First-principles data

1. Ba3CrO5 (I4/mcm): r2SCAN computed width of the largest electronic gap close to E_F 1.142 eV, computed energy of the lowest unoccupied state relative to the highest occupied state 1.142 eV
2. Zr2TiMo3N6 (P312), neutral Zr monovacancy (V_Zr) (site 1 of 2), pure-element reservoirs, 36-atom supercell: r2SCAN+D3(BJ) energy of formation 3.15 eV
3. Mg2Ag3In (P-3m1), (10-10) surface, 16.2 Å film: vdW-DF-cx workfunction 3.48 eV
4. ScVFe2 (P4/mmm), (110) face, 6.2 Å slab: WC (remark: doubtful) electronic density of states near the Fermi level (within about 0.2 eV) 1.238 states/eV per atom, spin polarisation of the electronic states near the Fermi level -45.29 %, highest spin magnetic moment among all atomic sites 1.801 Bohr magnetons
5. rutile VO2 (P42/mnm), Mo substituting for V, 1 in 8: LDA electronic density of states near the Fermi level (within about 0.4 eV) 0.665 states/eV per atom, spin polarisation of the electronic states near the Fermi level 35.59 %, total magnetic moment per cell 7.679 Bohr magnetons, highest spin magnetic moment among all atomic sites 1.099 Bohr magnetons
6. Ca3Ti5SbO12 (P1), pair in the far arrangement: HSE06 (remark: doubtful: it includes the strain energy of another functional's geometry) pair association energy (negative favors association) -0.987 eV
7. Hf2ZrTiSe8, isolated sheet: r2SCAN electron affinity (EA) 5.24 eV
8. TiTaWAl, (110)-oriented film, around 12 angstroms thick, outermost aluminum swapped out for silver: PBEsol workfunction 4.70 eV
9. ordered Sn0.125Si0.375Ge0.5 (Fmm2): r2SCAN a-axis lattice constant 8.051 Å, b lattice parameter 16.07 Å, cell parameter along the c axis 11.34 Å
10. MgSc2B6 (P6/mmm): PET-MAD-S 1.6 (machine-learned potential) atomic volume 9.9 Å^3/atom
11. Be2SnSiAs4 (I-4): MS1 reciprocal of the direction-averaged inverse hole effective mass 0.212 mₑ
12. In2Ga3P4As (Cm), (010) face, 8.0 Å slab: HISS+SOC electron affinity (EA) 3.75 eV